First-principles data

SevenNet-0 (machine-learned potential) gives the (001) face of barium nickel nitride (Ba2NiN2) in I4/mmm, No. 139 (film thickness 12.6 Å) an E_surf of 0.41 J/m^2.
r2SCAN+SOC predicts that the (110) surface of Mg2RhAu in Fm-3m (4.5 Å film) has an E_surf of 1.20 J/m^2.
DFT-PBEsol gives the (110) face of lanthanum bismuth antimonide (LaBi2Sb2) in Cmcm, No. 63 (film thickness 8.8 Å) an E_surf of 0.59 J/m^2.
PET-OMat-S (machine-learned potential) predicts that the (110) face of MgMnBi2S4Br2 in C2/m, No. 12 (film thickness 11.1 Å) (remark: not the ground state) has an E_surf of 0.28 J/m^2.
WC predicts that the (100) face of intermetallic Ni4Au2Sn7 in C2/m, No. 12 (film thickness 13.2 Å) (remark: doubtful: it includes the strain energy of another functional's geometry) has an E_surf of 1.07 J/m^2.
DFT-HSE06 predicts that the (100) face of intermetallic Ni4Al in Imma, No. 74 (film thickness 7.6 Å) (remark: doubtful: it includes the strain energy of another functional's geometry) has an E_surf of 1.69 J/m^2.
SevenNet-l3i5 (machine-learned potential) predicts that the (001) face of rubidium antimonide (RbSb) in P2_12_12_1, No. 19 (film thickness 12.7 Å) has an E_surf of 0.07 J/m^2.
DFT-r2SCAN predicts that the (001) face of potassium trichloride in P-1, No. 2 (film thickness 15.2 Å) has an E_surf of 0.06 J/m^2.